Calculated properties

formula & space group & functional & remark & result \\
\hline
cubic ScNbCo₄ & F4̄3m, no. 216 & WC & doubtful: it includes the strain energy of another functional's geometry & formation energy -0.27 eV/atom \\
hexagonal Ti₃Co₁₃ & P6̄m2, no. 187 & DFT-r2SCAN & doubtful & density of electronic states g(E) within roughly 0.4 eV on either side of the Fermi level 0.747 states/eV per atom; spin polarisation of the electronic states near the Fermi level -71.99 %; highest spin moment of any atom 1.926 Bohr magnetons \\